Relaxed structures from a DFT study of the reaction SiCl2(g) + CH3* → CH2(SiHCl2)* (insertion in a surface bond) at a surface Si atom on otherwise H-covered 3C-SiC(001)-2×1

They can include metastable forms and reference structures, such as a clean host or a free molecule. Learned potentials proposed many of the starting structures, and made any amorphous part.

A slab (C49Cl2H34Si65), relaxed in r2SCAN+rVV10 with the first 48 atoms held:
150
Lattice="12.311 0 0 0 12.311 0 0 0 25" pbc="T T F"
H 1.539 1.739 6
H 4.617 1.739 6
H 7.694 1.739 6
H 10.772 1.739 6
H 1.539 4.416 6
H 4.617 4.416 6
H 7.694 4.416 6
H 10.772 4.416 6
H 1.539 7.895 6
H 4.617 7.895 6
H 7.694 7.895 6
H 10.772 7.895 6
H 1.539 10.572 6
H 4.617 10.572 6
H 7.694 10.572 6
H 10.772 10.572 6
Si 1.539 1.21 7.393
Si 4.617 1.21 7.393
Si 7.694 1.21 7.393
Si 10.772 1.21 7.393
Si 1.539 4.946 7.393
Si 4.617 4.946 7.393
Si 7.694 4.946 7.393
Si 10.772 4.946 7.393
Si 1.539 7.365 7.393
Si 4.617 7.365 7.393
Si 7.694 7.365 7.393
Si 10.772 7.365 7.393
Si 1.539 11.101 7.393
Si 4.617 11.101 7.393
Si 7.694 11.101 7.393
Si 10.772 11.101 7.393
C 0 1.539 8.399
C 3.078 1.539 8.399
C 6.156 1.539 8.399
C 9.233 1.539 8.399
C 0 4.617 8.399
C 3.078 4.617 8.399
C 6.156 4.617 8.399
C 9.233 4.617 8.399
C 0 7.694 8.399
C 3.078 7.694 8.399
C 6.156 7.694 8.399
C 9.233 7.694 8.399
C 0 10.772 8.399
C 3.078 10.772 8.399
C 6.156 10.772 8.399
C 9.233 10.772 8.399
Si 3.09 0 9.527
Si 6.144 -0.001 9.526
Si 9.247 -0.001 9.526
Si 12.3 0 9.527
Si 3.09 3.079 9.457
Si 6.144 3.079 9.457
Si 9.245 3.078 9.456
Si 12.3 3.077 9.455
Si 3.09 6.155 9.528
Si 6.142 6.155 9.528
Si 9.244 6.156 9.528
Si 12.299 6.155 9.525
Si 3.09 9.233 9.457
Si 6.143 9.233 9.458
Si 9.244 9.233 9.458
Si 12.299 9.235 9.455
C 1.54 3.078 10.533
C 7.695 3.08 10.531
C 1.538 9.235 10.532
C 7.691 9.23 10.541
C 1.54 0.001 10.576
C 10.773 0 10.627
C 4.616 3.081 10.587
C 10.773 3.076 10.582
C 1.538 6.156 10.574
C 4.617 6.155 10.631
C 7.691 6.155 10.579
C 10.772 6.156 10.625
C 4.618 9.231 10.591
C 10.772 9.237 10.584
C 4.617 12.31 10.628
C 7.696 12.309 10.574
Si 1.54 1.553 11.624
Si 7.698 1.553 11.616
Si 1.538 4.603 11.622
Si 7.692 4.603 11.629
Si 1.535 7.71 11.619
Si 7.693 7.701 11.632
Si 1.539 10.76 11.624
Si 7.699 10.761 11.625
Si 4.617 1.553 11.714
Si 10.774 1.552 11.716
Si 4.619 4.605 11.724
Si 10.772 4.6 11.711
Si 4.614 7.703 11.723
Si 10.773 7.71 11.71
Si 4.615 10.76 11.719
Si 10.774 10.761 11.718
C 6.18 1.545 12.741
C 0.021 1.546 12.759
C 3.06 1.547 12.761
C 9.216 1.545 12.754
C 0.016 4.607 12.753
C 3.056 4.612 12.761
C 6.176 4.611 12.772
C 9.218 4.606 12.751
C 0.016 7.706 12.754
C 3.051 7.703 12.754
C 6.166 7.685 12.786
C 9.22 7.702 12.751
C 0.022 10.766 12.761
C 3.058 10.767 12.76
C 6.176 10.768 12.77
C 9.214 10.769 12.764
Si 0.349 0.001 13.79
Si 2.731 0.001 13.793
Si 6.505 0.016 13.788
Si 8.883 0.008 13.795
Si 0.346 3.079 13.804
Si 2.728 3.08 13.806
Si 6.507 3.066 13.798
Si 8.889 3.077 13.8
Si 6.52 6.139 13.838
Si 0.334 6.156 13.777
Si 2.702 6.16 13.776
Si 8.891 6.154 13.777
Si 0.35 9.233 13.807
Si 2.735 9.233 13.805
Si 6.531 9.232 13.779
Si 8.907 9.23 13.803
H 9.594 0.017 15.097
H 11.949 0.001 15.094
H 5.752 0.053 15.067
H 5.792 3.019 15.097
H 3.445 3.084 15.108
H 9.604 3.076 15.102
H 11.94 3.08 15.104
H 3.344 6.182 15.107
H 9.6 6.152 15.083
H 11.946 6.157 15.087
H 3.478 9.227 15.094
H 9.623 9.225 15.101
H 11.945 9.231 15.108
H 5.821 9.261 15.123
H 3.437 12.306 15.099
C 5.846 6.056 15.591
H 5.127 5.247 15.711
H 5.363 6.983 15.901
H 6.677 5.875 16.275
Si 6.936 10.217 16.667
Cl 7.601 8.399 17.481
Cl 5.066 10.431 17.598

A slab (C49Cl2H34Si65), relaxed in r2SCAN+rVV10 with the first 48 atoms held:
150
Lattice="12.311 0 0 0 12.311 0 0 0 25" pbc="T T F"
H 1.539 1.739 6
H 4.617 1.739 6
H 7.694 1.739 6
H 10.772 1.739 6
H 1.539 4.416 6
H 4.617 4.416 6
H 7.694 4.416 6
H 10.772 4.416 6
H 1.539 7.895 6
H 4.617 7.895 6
H 7.694 7.895 6
H 10.772 7.895 6
H 1.539 10.572 6
H 4.617 10.572 6
H 7.694 10.572 6
H 10.772 10.572 6
Si 1.539 1.21 7.393
Si 4.617 1.21 7.393
Si 7.694 1.21 7.393
Si 10.772 1.21 7.393
Si 1.539 4.946 7.393
Si 4.617 4.946 7.393
Si 7.694 4.946 7.393
Si 10.772 4.946 7.393
Si 1.539 7.365 7.393
Si 4.617 7.365 7.393
Si 7.694 7.365 7.393
Si 10.772 7.365 7.393
Si 1.539 11.101 7.393
Si 4.617 11.101 7.393
Si 7.694 11.101 7.393
Si 10.772 11.101 7.393
C 0 1.539 8.399
C 3.078 1.539 8.399
C 6.156 1.539 8.399
C 9.233 1.539 8.399
C 0 4.617 8.399
C 3.078 4.617 8.399
C 6.156 4.617 8.399
C 9.233 4.617 8.399
C 0 7.694 8.399
C 3.078 7.694 8.399
C 6.156 7.694 8.399
C 9.233 7.694 8.399
C 0 10.772 8.399
C 3.078 10.772 8.399
C 6.156 10.772 8.399
C 9.233 10.772 8.399
Si 3.091 0 9.526
Si 6.144 0 9.526
Si 9.246 0 9.525
Si 12.299 0 9.526
Si 3.092 3.078 9.457
Si 6.145 3.078 9.457
Si 9.244 3.077 9.455
Si 12.3 3.077 9.455
Si 3.091 6.156 9.528
Si 6.143 6.156 9.529
Si 9.243 6.156 9.528
Si 12.298 6.156 9.525
Si 3.09 9.233 9.457
Si 6.143 9.232 9.458
Si 9.242 9.233 9.457
Si 12.298 9.235 9.454
C 1.542 3.079 10.534
C 7.695 3.077 10.533
C 1.538 9.236 10.531
C 7.691 9.229 10.538
C 1.539 0.002 10.574
C 4.617 0 10.627
C 10.772 0 10.625
C 4.617 3.08 10.59
C 10.773 3.075 10.581
C 1.539 6.157 10.577
C 4.617 6.156 10.634
C 7.692 6.155 10.58
C 10.772 6.156 10.626
C 4.617 9.23 10.591
C 10.772 9.236 10.581
C 7.696 12.309 10.573
Si 7.697 1.55 11.62
Si 1.54 1.553 11.623
Si 1.536 4.603 11.621
Si 7.694 4.602 11.628
Si 1.531 7.713 11.619
Si 7.688 7.703 11.635
Si 1.538 10.762 11.621
Si 7.695 10.758 11.622
Si 4.618 1.551 11.718
Si 10.773 1.551 11.715
Si 4.625 4.606 11.726
Si 10.772 4.599 11.708
Si 4.619 7.705 11.727
Si 10.77 7.713 11.71
Si 4.618 10.76 11.717
Si 10.772 10.761 11.715
C 0.017 4.604 12.749
C 0.021 1.546 12.757
C 3.059 1.548 12.76
C 6.179 1.54 12.754
C 9.215 1.543 12.757
C 3.061 4.612 12.772
C 6.18 4.608 12.772
C 9.221 4.604 12.751
C 0.014 7.708 12.756
C 3.049 7.709 12.761
C 6.168 7.689 12.788
C 9.218 7.706 12.752
C 0.019 10.768 12.755
C 3.058 10.769 12.756
C 6.177 10.764 12.757
C 9.214 10.765 12.758
Si 0.347 0.001 13.787
Si 2.729 0.002 13.789
Si 8.887 -0.001 13.788
Si 0.344 3.077 13.807
Si 2.726 3.074 13.815
Si 6.509 3.066 13.803
Si 8.889 3.076 13.802
Si 6.527 6.14 13.83
Si 0.316 6.153 13.774
Si 2.687 6.167 13.756
Si 8.892 6.156 13.769
Si 0.344 9.24 13.808
Si 2.722 9.244 13.807
Si 6.505 9.237 13.81
Si 8.888 9.232 13.804
Si 6.505 12.309 13.787
H 5.793 -0.001 15.091
H 11.949 0 15.092
H 5.793 3.034 15.102
H 3.451 3.069 15.11
H 9.604 3.078 15.104
H 11.932 3.079 15.102
H 11.903 6.139 15.067
H 3.345 6.241 15.114
H 9.591 6.155 15.082
H 3.46 9.241 15.097
H 9.609 9.236 15.102
H 11.935 9.248 15.105
H 5.794 9.279 15.112
H 3.438 12.31 15.093
H 9.596 12.309 15.093
C 5.893 6.058 15.595
H 5.064 5.363 15.731
H 5.572 7.038 15.951
H 6.708 5.729 16.244
Si 1.974 6.975 16.719
Cl 1.652 4.956 17.218
Cl 3.592 7.442 17.966

A slab (C49Cl2H34Si65), relaxed in r2SCAN+rVV10 with the first 48 atoms held:
150
Lattice="12.311 0 0 0 12.311 0 0 0 25" pbc="T T F"
H 1.539 1.739 6
H 4.617 1.739 6
H 7.694 1.739 6
H 10.772 1.739 6
H 1.539 4.416 6
H 4.617 4.416 6
H 7.694 4.416 6
H 10.772 4.416 6
H 1.539 7.895 6
H 4.617 7.895 6
H 7.694 7.895 6
H 10.772 7.895 6
H 1.539 10.572 6
H 4.617 10.572 6
H 7.694 10.572 6
H 10.772 10.572 6
Si 1.539 1.21 7.393
Si 4.617 1.21 7.393
Si 7.694 1.21 7.393
Si 10.772 1.21 7.393
Si 1.539 4.946 7.393
Si 4.617 4.946 7.393
Si 7.694 4.946 7.393
Si 10.772 4.946 7.393
Si 1.539 7.365 7.393
Si 4.617 7.365 7.393
Si 7.694 7.365 7.393
Si 10.772 7.365 7.393
Si 1.539 11.101 7.393
Si 4.617 11.101 7.393
Si 7.694 11.101 7.393
Si 10.772 11.101 7.393
C 0 1.539 8.399
C 3.078 1.539 8.399
C 6.156 1.539 8.399
C 9.233 1.539 8.399
C 0 4.617 8.399
C 3.078 4.617 8.399
C 6.156 4.617 8.399
C 9.233 4.617 8.399
C 0 7.694 8.399
C 3.078 7.694 8.399
C 6.156 7.694 8.399
C 9.233 7.694 8.399
C 0 10.772 8.399
C 3.078 10.772 8.399
C 6.156 10.772 8.399
C 9.233 10.772 8.399
Si 3.091 0 9.526
Si 6.144 0 9.526
Si 9.246 0 9.525
Si 12.299 0 9.526
Si 3.092 3.078 9.457
Si 6.145 3.078 9.457
Si 9.244 3.077 9.456
Si 12.3 3.077 9.455
Si 3.091 6.156 9.528
Si 6.143 6.156 9.529
Si 9.243 6.156 9.528
Si 12.298 6.156 9.525
Si 3.09 9.233 9.457
Si 6.144 9.233 9.458
Si 9.243 9.233 9.457
Si 12.298 9.234 9.454
C 1.542 3.078 10.533
C 7.694 3.078 10.534
C 1.538 9.235 10.532
C 7.692 9.23 10.537
C 1.54 0.001 10.574
C 4.617 0 10.627
C 7.696 -0.001 10.573
C 10.772 0 10.625
C 4.617 3.08 10.59
C 10.773 3.075 10.581
C 1.539 6.157 10.576
C 4.617 6.156 10.634
C 7.692 6.155 10.58
C 10.772 6.156 10.626
C 4.617 9.231 10.59
C 10.772 9.236 10.582
Si 1.54 1.552 11.623
Si 7.697 1.55 11.621
Si 1.536 4.602 11.621
Si 7.692 4.603 11.63
Si 1.531 7.712 11.619
Si 7.688 7.704 11.633
Si 1.538 10.762 11.622
Si 7.695 10.758 11.622
Si 4.618 1.551 11.718
Si 10.773 1.55 11.715
Si 4.624 4.605 11.725
Si 10.771 4.599 11.708
Si 4.62 7.706 11.726
Si 10.77 7.712 11.71
Si 4.618 10.76 11.717
Si 10.772 10.761 11.715
C 0.017 4.604 12.749
C 0.021 1.546 12.757
C 3.059 1.548 12.76
C 6.179 1.541 12.754
C 9.215 1.544 12.757
C 3.059 4.61 12.769
C 6.177 4.611 12.776
C 9.221 4.604 12.751
C 0.015 7.707 12.757
C 3.05 7.707 12.762
C 6.17 7.692 12.784
C 9.218 7.705 12.752
C 0.019 10.768 12.755
C 3.058 10.768 12.757
C 6.178 10.766 12.756
C 9.214 10.765 12.758
Si 0.347 0.001 13.787
Si 2.729 0.001 13.789
Si 8.887 -0.001 13.788
Si 0.345 3.076 13.807
Si 2.726 3.073 13.814
Si 6.509 3.067 13.804
Si 8.89 3.077 13.802
Si 6.524 6.146 13.83
Si 0.317 6.153 13.774
Si 2.69 6.163 13.758
Si 8.891 6.155 13.77
Si 0.344 9.239 13.808
Si 2.722 9.243 13.808
Si 6.506 9.24 13.808
Si 8.888 9.233 13.803
Si 6.505 12.31 13.787
H 3.438 0 15.094
H 5.793 0 15.09
H 9.596 0 15.092
H 11.949 0.001 15.092
H 5.797 3.029 15.106
H 3.452 3.071 15.108
H 9.606 3.077 15.103
H 11.933 3.077 15.102
H 11.903 6.139 15.066
H 3.352 6.217 15.112
H 9.593 6.155 15.082
H 3.457 9.239 15.1
H 9.605 9.231 15.104
H 11.934 9.248 15.104
H 5.795 9.28 15.11
C 5.87 6.107 15.591
H 5.165 5.293 15.764
H 5.378 7.041 15.862
H 6.707 5.969 16.28
Si 1.962 6.956 16.74
Cl 1.627 4.934 17.213
Cl 3.568 7.404 18.007
